Simulation summary

* orthorhombic Zn4CdTe4Se (Imm2), Cu_Zn defect: r2SCAN+rVV10, against HSE06's band edges energy of the defect's acceptor level (E_VBM = 0) 0.48 eV, deepest defect transition level, from the nearer of the VBM and CBM 0.48 eV
* AgCuInGaTe4 (I-4), interstitial N: r2SCAN+rVV10, against HSE06's band edges energy of the defect's acceptor level (E_VBM = 0) 0.75 eV, deepest defect transition level, from the nearer of the VBM and CBM 0.35 eV
* Al8SbAs7 (F-43m), Mn on Al's site: r2SCAN, against HSE06's band edges energy of the defect's acceptor level (E_VBM = 0) 0.77 eV, deepest defect transition level, from the nearer of the VBM and CBM 0.77 eV
* BeZnSi2As4 (I-4), C on As's site: a hydrogen-like model (on r2SCAN's band mass) (remark: a hydrogen-like estimate) energy of the defect's acceptor level (E_VBM = 0) 0.05 eV, deepest defect transition level, from the nearer of the VBM and CBM 0.05 eV